DFT results

compound, symmetry, system, functional, ⁶⁹Ga quadrupole coupling constant [MHz], asymmetry parameter η, integrated spin magnetization in the atom's Voronoi volume [electrons], site-projected net spin of s character (PAW sphere) [electrons], local p-channel spin population (PAW-sphere projection) [electrons], Nd↑ − Nd↓ in the atom's PAW sphere [electrons]
wurtzite GaN, P63mc, "Cd on Ga's site next to Sn on Ga's site, charge +1, spin 1/2, about Cs symmetry, nucleus: Ga with 4 N at 1.93 to 1.95 Å, 1.95 Å from the atom with the most spin, mean of 2 alike", hybrid DFT (HSE06), 15.3, 0.03, -0.007, -0.005, -0.009, 0.008